DFT results

[r2SCAN+rVV10] Cs2NaSb2Y (Ibam): electron mass (along c) = 0.63 m_e, electron mass (along a) = 1.2 m_e, electron mass (along b) = 3.4 m_e
[r2SCAN meta-GGA] AtF2Rb (R-3m): electron mass (in the ab plane) = 1.1 m_e, electron mass (along c) = 0.59 m_e
[r2SCAN+rVV10] Ac2PrRb3S6 (C2/m): electron mass (along b) = 0.50 m_e, electron mass (normal to the ab plane) = 0.61 m_e, electron mass (along a) = 0.76 m_e
[r2SCAN+rVV10] PbRb2Se4U (P2/m): electron mass (along b) = 2.8 m_e, electron mass (along c) = 7.5 m_e
[r2SCAN+rVV10] N2SeS2O2 (C2/c): electron mass (at 5° from a) = 1.8 m_e, electron mass (along b) = 5.2 m_e, electron mass (at 5° from the normal to the ab plane) = 14 m_e
[r2SCAN meta-GGA] BiC2CsO6 (C2/c): electron mass (at 2° from [10−1]) = 2.5 m_e, electron mass (at 12° from [101]) = 3.2 m_e, electron mass (along b) = 4.0 m_e
[r2SCAN meta-GGA] BiNaO6Si2 (C2/c): electron mass (at 25° from c) = 0.64 m_e, electron mass (along b) = 1.1 m_e, electron mass (at 9° from [101]) = 2.3 m_e
[r2SCAN meta-GGA] LuO6RuSr2 (P2_1/c): electron mass (along b) = 0.57 m_e, electron mass (along a) = 0.68 m_e
[r2SCAN meta-GGA] As4BeGe2Zn (I-4): electron mass (in the ab plane) = 0.22 m_e, electron mass (along c) = 0.30 m_e
[r2SCAN meta-GGA] CsCdAsO4 (P21/m): electron mass (at 4° from a) = 0.37 m_e, electron mass (along b) = 0.39 m_e, electron mass (at 4° from the normal to the ab plane) = 0.59 m_e
[r2SCAN meta-GGA] Cu2LiO2 (Pnma): electron mass (along b) = 1.3 m_e
[r2SCAN+rVV10] Br8KSr2Y (P2/m): electron mass (at 18° from [101]) = 3.6 m_e, electron mass (at 21° from [10−1]) = 8.0 m_e, electron mass (along b) = 26 m_e
[r2SCAN+U] Cl2F4Tl2W (C2/m): electron mass (along b) = 5.6 m_e
[r2SCAN meta-GGA] GaNbO4 (Pnc2): electron mass (along a) = 2.9 m_e, electron mass (along b) = 4.0 m_e, electron mass (along c) = 4.3 m_e
[r2SCAN meta-GGA] O7Rb4Si2Zn (P-1): electron mass (at 20° from [111]) = 0.49 m_e, electron mass (at 13° from [1−11]) = 0.52 m_e, electron mass (at 10° from [10−1]) = 0.59 m_e
[r2SCAN+rVV10] C11H18BNO5 (P2_1): electron mass (along a) = 1.6 m_e, electron mass (along b) = 2.3 m_e